Simulation summary

reaction Ru(acac)3* → Ru(CH3C(O)CHC(CH2)O)(acac)2* + H* on Ru(10-15) predosed with 5.9 Si per nm², 1.69 nm² cell, acac: acetylacetonate by r2SCAN+rVV10//rev-vdW-DF2 (remark: the same calculation in rev-vdW-DF2 missed its lab check on clean surfaces' barriers) -> Ea from the adsorbed reactant 0.30 eV, energy of the activated complex relative to the reactant in the gas phase -1.95 eV
(Ca, Ti) co-doped layered hexagonal AlN with 16.7% Ca and 16.7% Ti on the cation sites, layers held flat, on a wurtzite-phase (0001) template at +2% epitaxial strain, single quasirandom Al32Ca8Ti8N48 supercell by r2SCAN meta-GGA (remark: not checked against measurements) -> a-axis lattice parameter 3.319 Å, c lattice parameter 4.468 Å
monoclinic gallia, Hf–vacancy complex (HfGa–VGa), on Ga bonded to 4 O at 1.84 Å on average and Ga bonded to 4 O at 1.84 Å on average, magnetization 2 μB per cell at charge +2 and 1 μB per cell at charge +1 by HISS (remark: one charge is never the lowest (negative U); the pair isn't bound at some charges; the host also self-traps holes; such values missed their lab check) -> classical (Franck-Condon) emission energy for radiative hole capture at charge +1 0.10 eV, vertical photoionization energy for hole emission from charge state +2 4.57 eV
C_i near the interface of nitrided SiO2 with polar-face 4H-SiC, 5.5 Å into the amorphous SiO2 from interface 1, the Si face, (0001), of 4H-SiC against nitrided SiO2, bonded to 1 O + 1 Si at charge +2, bonded to 1 O + 2 Si at charge -1 by HISS (remark: one site in one model; includes a wider rearrangement of the stack; the defect moves or rebonds away from this site; the same calculation in HSE06 missed its lab check) -> Hubbard U of the defect level, U_eff, with q = 0 as the middle charge state 2.95 eV
alpha-cristobalite SiO2 (101) surface carrying 4.9 × 10¹⁴ single silanols/cm², band of the antisymmetric deformation of CH3 bonded to N (8 modes per cell) at the reacting site after the step Hf-O-H* + SiH(NMe2)3 → Hf-O-SiH(NMe2)2* + HNMe2 (earlier: HfCl4 binds at O-H and loses Cl as HCl, then H2O replaces the grafted group's Cl with OH, releasing HCl (three times)), 1.6 nm² supercell by r2SCAN+rVV10 (remark: such values missed their lab check in r2SCAN+rVV10; the product may have lower forms) -> intensity-weighted band centre (harmonic) 1493 1/cm, ω_harm (D in place of H) 1071 1/cm
zincite (zinc(II) oxide), Zn-site Pb (PbZn), spin magnetic moments of 0 and 1 μB in charge states +2 and +1, respectively by HSE06 hybrid DFT (remark: such barriers missed their lab check, and real ones can be far lower) -> Marcus activation energy for electron capture by the defect in charge state +2 0.10 eV, classical barrier to hole trapping by the defect in charge state +1, from configuration-coordinate curves 0.01 eV, ΔEb for h⁺ capture (Marcus), initial charge state +1 0.02 eV
amorphous In-Ga-Zn-O (In:Ga:Zn = 2:1:2), O atom (bonded to 2 In and 1 Ga; 3.35 Å from the defect) at an O vacancy (charge 0; the missing O was bonded to 1 In and 3 Zn; nearest metals Zn at 1.5 Å, In at 1.9 Å, Zn at 2.3 Å, Zn at 2.5 Å and Zn at 3.7 Å) by LAK on r2SCAN geometries (remark: such values missed their lab check; a learned potential made the glass) -> ¹⁷O C_Q 3.56 MHz
first-formed intermediate of the aqueous etch step in which H2O, with the help of NH3, breaks the Si-N bond of Si(NH2)F2-NHSiH3 (a cluster representing silicon nitride), 3 further explicit waters, etchant at 1 mol/L, associative path; at this point: adduct by B3LYP-D4/C-PCM -> internuclear distance of the scissile Si–N bond to the leaving group 1.736 Å, new Si–O bond length 1.701 Å, bond angle between the newly attached and departing groups 119 degrees